Simulation summary

K2FeC4O4 (Fddd) / DD-PBE0 / computed largest energy gap near the Fermi level: 6.265 eV / computed occupied-unoccupied gap: 6.265 eV
Hf4MoPd (No. 123) / HSE06 / N(E) within ~0.4 eV of E_F: 0.968 states/eV per atom
powellite (CaMoO4), (001) face, t_film = 5.7 Å / r2SCAN / ionization energy: 7.7 eV
RhNiSi2 (No. 99), Si-site Sb (Sb_Si) (next to 4 Ni, 2 Rh and 4 Si), site fraction 1/16 / AM05 / N(E) within ~0.4 eV of E_F: 0.340 states/eV per atom
Zr2TiSe6 (P-31m) / rVV10 / formation energy from the elements: -1.2 eV atom⁻¹
MgAg3, (0001) film, about 7 Å thick, with Cd for the outermost Ag / r2SCAN / N(E) within ~0.2 eV of E_F: 0.385 states/eV per atom
Ag2PbBr4 (No. 12), Br-site Cl (Cl_Br) (2-fold site), site fraction 1/16 / HSE06 (remark: doubtful: it includes the strain energy of another functional's geometry) / substitution energy E_sub: -0.1 eV
ordered Si0.5Sn0.5 (No. 69) / PBEsol / N(E) within ~0.4 eV of E_F: 0.158 states/eV per atom
Li2PdTeO6 (No. 146), Te-site Br (Br_Te), site fraction 1/4 / HSE06 (remark: doubtful: it includes the strain energy of another functional's geometry) / substitution energy E_sub: 7.6 eV
karrooite (MgTi2O5) (No. 63), O-site Si (Si_O) (next to 2 Mg and 2 Ti), site fraction 1/30 / PBEsol / total spin magnetic moment of the cell: 2 μB / maximum local spin moment: 0.709 μB
EuHBr (No. 129), (100) face, t_film = 6.1 Å / HSE06 / computed bandgap: 2.0 eV
Pb5SnS5Te (P3m1), neutral Sn-on-Pb antisite (site 5 of 5), 36-atom cell / M05-2X / computed largest energy gap near the Fermi level: 1.955 eV / computed occupied-unoccupied gap: 1.955 eV
Ba6NiAu (No. 163), (10-10) face, t_film = 13.3 Å / HSE06 / computed bandgap: 0.0 eV
YTaAl (No. 129), neutral Y monovacancy (V_Y), supercell of 24 atoms / HSE06 / N(E) within ~0.4 eV of E_F: 0.590 states/eV per atom
Co4GaAl3 (Pmmm) / r2SCAN / N(E) within ~0.4 eV of E_F: 0.478 states/eV per atom
Sc2Hf2Co3 (R-3m), (10-11) surface, 11.2 Å film / HSE06 / E_vac − E_F: 3.0 eV